DFT results

Task: estimate the DFT (r2SCAN) result for Mg<sub>2</sub>MnGa<sub>3</sub> in Cmcm, No. 63.
Answer: second-largest principal plasma energy ħω_p as a fraction of the largest 0.87, solar absorptance α<sub>s</sub> (flat surface) 34 %, visible light transmission (VLT) at 200 nm film thickness 0.00 %, plasmonic quality factor −ε<sub>1</sub>/ε<sub>2</sub> at 555 nm 0.27, power reflection coefficient at 555 nm 63 % and variation of reflectance R with polarisation at 555 nm 13 points

Task: estimate the r2SCAN+rVV10 result for FeTi<sub>6</sub>N<sub>4</sub> in Cmcm, No. 63.
Answer: second-largest principal plasma energy ħω_p as a fraction of the largest 0.95, solar absorptance α<sub>s</sub> (flat surface) 42 %, visible light transmission (VLT) at 10 nm film thickness 24 %, plasmonic quality factor −ε<sub>1</sub>/ε<sub>2</sub> at 633 nm 0.07, power reflection coefficient at 633 nm 56 % and variation of reflectance R with polarisation at 633 nm 7 points

Task: estimate the r2SCAN+rVV10 result for Sc<sub>3</sub>P<sub>2</sub> in Pnma, No. 62.
Answer: second-largest principal plasma energy ħω_p as a fraction of the largest 0.52, solar absorptance α<sub>s</sub> (flat surface) 57 %, visible light transmission (VLT) at 10 nm film thickness 51 %, plasmonic quality factor −ε<sub>1</sub>/ε<sub>2</sub> at 633 nm 0.00, power reflection coefficient at 633 nm 31 % and variation of reflectance R with polarisation at 633 nm 5 points

Task: estimate the DFT (r2SCAN) result for ScHf4N4 in I4/m.
Answer: second-largest principal plasma energy ħω_p as a fraction of the largest 0.82, solar absorptance α<sub>s</sub> (flat surface) 37 %, visible light transmission (VLT) at 200 nm film thickness 0.00 %, plasmonic quality factor −ε<sub>1</sub>/ε<sub>2</sub> at 555 nm 0.63, power reflection coefficient at 555 nm 65 % and variation of reflectance R with polarisation at 555 nm 11 points

Task: estimate the DFT (r2SCAN) result for Co3Al2Si in P-3m1.
Answer: second-largest principal plasma energy ħω_p as a fraction of the largest 1, solar absorptance α<sub>s</sub> (flat surface) 50 %, visible light transmission (VLT) at 200 nm film thickness 0.00 %, plasmonic quality factor −ε<sub>1</sub>/ε<sub>2</sub> at 555 nm 0.00, power reflection coefficient at 555 nm 39 % and variation of reflectance R with polarisation at 555 nm 1 points

Task: estimate the DFT (r2SCAN) result for Ca<sub>3</sub>Ni<sub>2</sub>Sn<sub>7</sub> in Cmmm, No. 65.
Answer: second-largest principal plasma energy ħω_p as a fraction of the largest 0.98, solar absorptance α<sub>s</sub> (flat surface) 38 %, visible light transmission (VLT) at 200 nm film thickness 0.00 %, plasmonic quality factor −ε<sub>1</sub>/ε<sub>2</sub> at 555 nm 0.00, power reflection coefficient at 555 nm 48 % and variation of reflectance R with polarisation at 555 nm 11 points

Task: estimate the r2SCAN+rVV10 result for Ni<sub>4</sub>InSb in P-6m2, No. 187.
Answer: second-largest principal plasma energy ħω_p as a fraction of the largest 1, solar absorptance α<sub>s</sub> (flat surface) 45 %, visible light transmission (VLT) at 200 nm film thickness 0.00 %, plasmonic quality factor −ε<sub>1</sub>/ε<sub>2</sub> at 555 nm 0.00, power reflection coefficient at 555 nm 47 % and variation of reflectance R with polarisation at 555 nm 3 points

Task: estimate the DFT (r2SCAN) result for Y3Au7Si4 in C2/m.
Answer: second-largest principal plasma energy ħω_p as a fraction of the largest 0.83, solar absorptance α<sub>s</sub> (flat surface) 44 %, visible light transmission (VLT) at 10 nm film thickness 21 %, plasmonic quality factor −ε<sub>1</sub>/ε<sub>2</sub> at 633 nm 0.00, power reflection coefficient at 633 nm 54 % and variation of reflectance R with polarisation at 633 nm 3 points

Q: What does DFT (r2SCAN) give for NbCuGe in P4/nmm, No. 129?
A: The second-largest principal plasma energy ħω_p as a fraction of the largest is 0.93, the solar absorptance α<sub>s</sub> (flat surface) is 44 %, the visible light transmission (VLT) at 10 nm film thickness is 22 %, the plasmonic quality factor −ε<sub>1</sub>/ε<sub>2</sub> at 633 nm is 0.00, the power reflection coefficient at 633 nm is 53 % and the variation of reflectance R with polarisation at 633 nm is 3 points.

Q: What does r2SCAN+rVV10 give for Ba<sub>2</sub>ZnIn<sub>7</sub> in P-4m2, No. 115?
A: The second-largest principal plasma energy ħω_p as a fraction of the largest is 1, the solar absorptance α<sub>s</sub> (flat surface) is 39 %, the visible light transmission (VLT) at 10 nm film thickness is 17 %, the plasmonic quality factor −ε<sub>1</sub>/ε<sub>2</sub> at 633 nm is 0.03, the power reflection coefficient at 633 nm is 58 % and the variation of reflectance R with polarisation at 633 nm is 0 points.

Q: What does r2SCAN+rVV10 give for Ag<sub>7</sub>Sn in P-6m2, No. 187?
A: The second-largest principal plasma energy ħω_p as a fraction of the largest is 0.79, the solar absorptance α<sub>s</sub> (flat surface) is 20 %, the visible light transmission (VLT) at 10 nm film thickness is 30 %, the plasmonic quality factor −ε<sub>1</sub>/ε<sub>2</sub> at 633 nm is 1.55, the power reflection coefficient at 633 nm is 79 % and the variation of reflectance R with polarisation at 633 nm is 3 points.

Q: What does DFT (r2SCAN) give for ScFe<sub>2</sub> in Fd-3m, No. 227?
A: The second-largest principal plasma energy ħω_p as a fraction of the largest is 1, the solar absorptance α<sub>s</sub> (flat surface) is 42 %, the visible light transmission (VLT) at 10 nm film thickness is 22 %, the plasmonic quality factor −ε<sub>1</sub>/ε<sub>2</sub> at 633 nm is 0.13, the power reflection coefficient at 633 nm is 61 % and the variation of reflectance R with polarisation at 633 nm is 0 points.